Calculations on Cd incorporated on the Si sublattice in zinc-blende Si0.5Ge0.5 (F-43m, #216) (an ordered alloy, charge 0, spin 1, about C3v symmetry, nucleus: Ge with 4 Si at 2.40 to 2.41 Å, 3.81 Å from the atom with the most spin, mean of 6 alike) with DFT-HSE06 (remark: the ground state is unsure; probably depends on the cell's size; the isotropic part lacks core polarization) yield a ⁷³Ge hyperfine principal value A_1 (ordered by increasing magnitude) of -1.33 MHz, an intermediate-magnitude principal value of the ⁷³Ge hyperfine tensor of -1.40 MHz and a principal component of A(⁷³Ge) with the largest absolute value of -4.62 MHz. Calculations on the Y-P pair (Y_Ge–P_Ge) in alpha-quartz germanium oxide (charge +1, spin 1/2, about C1 symmetry, nucleus: Ge with 4 O at 1.73 to 1.81 Å, 1.81 Å from the atom with the most spin) with DFT-HSE06 (remark: a lower, rearranged state exists; the isotropic part lacks core polarization) yield a ⁷³Ge hyperfine principal value A_1 (ordered by increasing magnitude) of 19.5 MHz, an intermediate-magnitude principal value of the ⁷³Ge hyperfine tensor of 19.6 MHz and a principal component of A(⁷³Ge) with the largest absolute value of 20.9 MHz. Calculations on the H-Sn pair (H_i–Sn_Ge) in germanium (at the measured lattice, charge 0, spin 1/2, about C3v symmetry, nucleus: Ge with 4 Ge at 2.44 to 2.45 Å and 1 H at 2.77 Å, 3.97 Å from the atom with the most spin, mean of 3 alike) with DFT-HSE06 (remark: this charge is never the stable one; sensitive to the k-mesh; the isotropic part lacks core polarization) yield a ⁷³Ge hyperfine principal value A_1 (ordered by increasing magnitude) of -21.7 MHz, an intermediate-magnitude principal value of the ⁷³Ge hyperfine tensor of -21.9 MHz and a principal component of A(⁷³Ge) with the largest absolute value of -29.4 MHz.